formula & symmetry & system & theory & remark & result \\
\hline
zinc germanium arsenide & R3m & - & DFT-r2SCAN & doubtful & polarization-averaged intraband plasma energy 1.585 eV; ab-plane unscreened plasma frequency 1.723 eV \\
Ga2TeSe & R-3m & +3% shear strain between [11-20] and [1-100] & DFT-PBEsol & doubtful: the differences between the cells may be largely numerical noise or rounding & polarization-averaged intraband plasma energy 7.387 eV; orientation-averaged ρλ product 10.04 10⁻¹⁶ Ω m² \\
Ba2SrNa & F-43m & - & DFT-PBEsol & - & polarization-averaged intraband plasma energy 2.764 eV; orientation-averaged ρλ product 20.20 10⁻¹⁶ Ω m²; isotropic Poisson ratio (VRH) 0.335 \\
AlNiCu & Imma & - & DFT-PBEsol & doubtful: two programs disagree under PBEsol & polarization-averaged intraband plasma energy 4.494 eV \\
BaSrCd2Zn2 & P-3m1 & lattice parameters set to BaSrAg2Zn2 values & DFT-PBEsol & - & polarization-averaged intraband plasma energy 4.732 eV; ab-plane unscreened plasma frequency 5.229 eV; bare c-axis plasma frequency ω_p,c 3.534 eV; orientation-averaged ρλ product 12.86 10⁻¹⁶ Ω m²; bulk resistivity × MFP, basal plane 10.88 10⁻¹⁶ Ω m²; ρ × λ parallel to the c axis 20.27 10⁻¹⁶ Ω m² \\
NbTa3Si2 & Fmm2 & lattice parameters set to HfTa3Si2 values & DFT-r2SCAN & doubtful & polarization-averaged intraband plasma energy 3.342 eV \\
TaPtCu4 & F-43m & - & DFT-PBEsol & - & polarization-averaged intraband plasma energy 3.925 eV; orientation-averaged ρλ product 11.33 10⁻¹⁶ Ω m²; isotropic Poisson ratio (VRH) 0.305; longitudinal wave velocity of the polycrystalline aggregate 5.072 km/s; isotropic aggregate V_S 2.684 km/s; Debye temperature Θ_D from the average sound velocity 383.8 K \\
MgTaCu4 & F-43m & - & DFT-PBEsol & - & polarization-averaged intraband plasma energy 3.337 eV; orientation-averaged ρλ product 13.32 10⁻¹⁶ Ω m²; isotropic Poisson ratio (VRH) 0.300; longitudinal wave velocity of the polycrystalline aggregate 5.106 km/s; isotropic aggregate V_S 2.731 km/s; Debye temperature Θ_D from the average sound velocity 382.4 K \\
BeZn2 & I4/mmm & - & DFT-PBEsol & - & polarization-averaged intraband plasma energy 8.716 eV; ab-plane unscreened plasma frequency 8.990 eV; bare c-axis plasma frequency ω_p,c 8.139 eV; orientation-averaged ρλ product 8.148 10⁻¹⁶ Ω m²; bulk resistivity × MFP, basal plane 7.665 10⁻¹⁶ Ω m²; ρ × λ parallel to the c axis 9.324 10⁻¹⁶ Ω m² \\
YNi4Al & Cmmm & - & DFT-r2SCAN & doubtful: the differences between the cells may be largely numerical noise or rounding & polarization-averaged intraband plasma energy 3.907 eV \\
MgHf3C & Pm-3m & - & DFT-PBEsol & - & polarization-averaged intraband plasma energy 3.884 eV; orientation-averaged ρλ product 16.18 10⁻¹⁶ Ω m²; isotropic Poisson ratio (VRH) 0.215; longitudinal wave velocity of the polycrystalline aggregate 5.073 km/s; isotropic aggregate V_S 3.055 km/s; Debye temperature Θ_D from the average sound velocity 382.8 K \\
SrZn5 & F-43m & - & DFT-r2SCAN & - & polarization-averaged intraband plasma energy 6.706 eV; orientation-averaged ρλ product 11.00 10⁻¹⁶ Ω m² \\
ScPtSn & P63mc & - & DFT-r2SCAN & - & polarization-averaged intraband plasma energy 4.314 eV; ab-plane unscreened plasma frequency 4.165 eV; bare c-axis plasma frequency ω_p,c 4.599 eV; orientation-averaged ρλ product 13.60 10⁻¹⁶ Ω m²; bulk resistivity × MFP, basal plane 14.81 10⁻¹⁶ Ω m²; ρ × λ parallel to the c axis 11.70 10⁻¹⁶ Ω m² \\
ScAlSn & I4/mmm & - & DFT-PBEsol & - & polarization-averaged intraband plasma energy 3.643 eV; ab-plane unscreened plasma frequency 3.596 eV; bare c-axis plasma frequency ω_p,c 3.736 eV; orientation-averaged ρλ product 18.26 10⁻¹⁶ Ω m²; bulk resistivity × MFP, basal plane 19.35 10⁻¹⁶ Ω m²; ρ × λ parallel to the c axis 16.41 10⁻¹⁶ Ω m² \\
Y2ZrIr3 & P-3m1 & - & DFT-PBEsol & - & polarization-averaged intraband plasma energy 5.102 eV; ab-plane unscreened plasma frequency 5.140 eV; bare c-axis plasma frequency ω_p,c 5.024 eV; orientation-averaged ρλ product 11.46 10⁻¹⁶ Ω m²; bulk resistivity × MFP, basal plane 11.22 10⁻¹⁶ Ω m²; ρ × λ parallel to the c axis 11.97 10⁻¹⁶ Ω m² \\
AlB2-type zirconium diboride & P6/mmm & strained +1.5% in shear between [0001] and [1-100] & DFT-PBEsol & doubtful & polarization-averaged intraband plasma energy 4.486 eV \\